First-principles data

formula	system	theory	remark	shortest pseudocubic lattice parameter [Å]	median of the three pseudocubic lattice parameters [Å]	pseudocubic long-axis length [Å]
Lu:Hf0.5Zr0.5O2 in the antipolar Pbca phase, 18.8 cation% Lu, with compensating V_O on 4.69% of O sites	stress-free, Hf13Zr13Lu6O61 SQS supercell, one configuration	r²SCAN+rVV10	not checked against measurements; a more distorted form of the stress-free antipolar phase is lower	5.094	5.122	5.195
m-ZrO2 (space group P21/c) with substitutional Nb at 12.5% of cation sites and N at 6.25% of anion sites	stress-free, Zr28Nb4O60N4 SQS supercell, one configuration	r²SCAN+rVV10	not checked against measurements	5.112	5.201	5.295
Hf0.5Zr0.5O2 in the tetragonal P42/nmc phase with 12.5% lutetium and 12.5% niobium substitution on the cation sublattice	stress-free, Hf12Zr12Lu4Nb4O64 SQS supercell, one configuration	DFT (PBEsol)	not checked against measurements	5.072	5.088	5.167
monoclinic (P21/c) HfO2 with Si on 6.25% of the cation sites	clamped to the polar phase's (001) plane at 0% biaxial strain, in its own lowest orientation, one quasi-random Hf30Si2O64 cell	DFT-LDA	not checked against measurements	4.948	5.124	5.207
monoclinic P21/c Hf0.5Zr0.5O2 co-doped with Al (6.25%) and Ta (6.25%) on the cation sublattice	stress-free, Hf14Zr14Al2Ta2O64 SQS supercell, one configuration	r²SCAN+rVV10	not checked against measurements	5.086	5.142	5.289
Be:Hf0.5Zr0.5O2 in the antipolar Pbca phase, 6.25 cation% Be, with compensating V_O on 3.12% of O sites	stress-free, Hf15Zr15Be2O62 SQS supercell, one configuration	DFT (PBEsol)	not checked against measurements	5.023	5.077	5.202
In:HfO2 in the antipolar Pbca phase, 18.8 cation% In, with compensating V_O on 4.69% of O sites	stress-free, Hf26In6O61 SQS supercell, one configuration	r²SCAN+rVV10	not checked against measurements	5.043	5.073	5.210
ZrO2 in the tetragonal P42/nmc phase with 6.25% lanthanum and 6.25% tantalum substitution on the cation sublattice	epitaxially strained to the (001) plane of the polar phase at -2% biaxial strain, in its own lowest-energy orientation, single Zr28La2Ta2O64 SQS	r2SCAN meta-GGA	not checked against measurements	5.005	5.202	5.273
t-phase Hf0.5Zr0.5O2 (P42/nmc) with 3.12% Sr (cation-site basis) and 1.56% compensating O vacancies (O-site basis)	epitaxially strained to the (111) plane of the polar phase at +2% biaxial strain, in its own lowest-energy orientation, single Zr16Hf15SrO63 SQS	r²SCAN+rVV10	not checked against measurements; the tetragonal cell is distorted, and is tetragonal only on average	5.105	5.114	5.229
antipolar orthorhombic (Pbca) Hf0.5Zr0.5O2 with Al on 12.5% of the cation sites, Ge on 6.25% of the cation sites and compensating vacancies on 3.12% of the O sites	stress-free, one quasi-random Hf13Zr13Al4Ge2O62 cell	DFT-LDA	not checked against measurements	4.937	4.989	5.102
polar orthorhombic (Pca21) Hf0.5Zr0.5O2 with Gd on 6.25% of the cation sites and compensating vacancies on 1.56% of the O sites	clamped to the polar phase's (111) plane at -2% biaxial strain, in its own lowest orientation, one quasi-random Hf15Zr15Gd2O63 cell	DFT-LDA	not checked against measurements	4.993	5.019	5.163
Ba:ZrO2 in the antipolar Pbca phase, 3.12 cation% Ba, with compensating V_O on 1.56% of O sites	epitaxially strained to the (001) plane of the polar phase at -1% biaxial strain, in its own lowest-energy orientation, single Zr31BaO63 SQS	r2SCAN meta-GGA	not checked against measurements	5.024	5.153	5.255